Calculated properties

1. Si_i point defect near the SiO2-on-Si3N4 interface, 6.6 Å into the amorphous Si3N4 from interface 2, bonded to 4 N at charge +4, bonded to 1 H + 2 N + 1 Si at charge -2: hybrid DFT (HSE06) (remark: one site in one model; the defect moves or rebonds away from this site; this method missed its lab check) isotropic part of the 29Si hyperfine tensor at the atom with the largest spin, charge state +3 -758.7 MHz
2. near-interfacial V_Si center in a SiO2-on-Si(110) stack, 2.9 Å deep on the Si side of interface 1, 4 Si bonds at the site: hybrid DFT (HSE06) (remark: one site in one model; this method missed its lab check) isotropic part of the 29Si hyperfine tensor at the atom with the largest spin, charge state -1 -306.7 MHz